compound  space group  functional  result  expt.
MnPtZn2  Pmmn  r²SCAN  formation energy -0.5 eV per atom  -
AsEu2I  R-3m  r2SCAN+rVV10  band centre from the Fermi level (filled shells, As 4p) -2.17 eV; electrons per atom (filled shells, I 5p) 5.2; band centre from the Fermi level (filled shells, I 5p) -5.19 eV  -
La3P2Sb  Immm  r2SCAN+rVV10  calculated band gap 0.0 eV  -
LaPt3As  P4/nmm  r²SCAN  mean interband ε2 from 800 to 2500 nm 34  -
As3Bi2K3O12  C2/c  r²SCAN  energy above hull 0.0 meV/atom; cohesive energy 4.16 eV/atom; density 5.12 g/cm³; formation energy with spin-orbit coupling -1.619 eV/atom  -
MnNb6Rh  I4/mmm  r²SCAN  electrons per atom (filled shells, Nb 4d) 4.2; band centre from the Fermi level (filled shells, Nb 4d) -2.09 eV; electrons per atom (filled shells, Mn 3d) 5.7; band centre from the Fermi level (filled shells, Mn 3d) -2.34 eV; electrons per atom (filled shells, Rh 4d) 8.2; band centre from the Fermi level (filled shells, Rh 4d) -3.40 eV  -
Gd2CuGa3  P3m1  r²SCAN  mean Bader charge (Gd) 1.46 e; mean Bader charge (Cu) -0.74 e; mean Bader charge (Ga) -0.73 e  -
NH4H2PO4  P212121  r2SCAN+rVV10  formation energy -1.3 eV per atom  NH4H2PO4 (I-42d): formation enthalpy = -346.75 kcal/mol (298 K)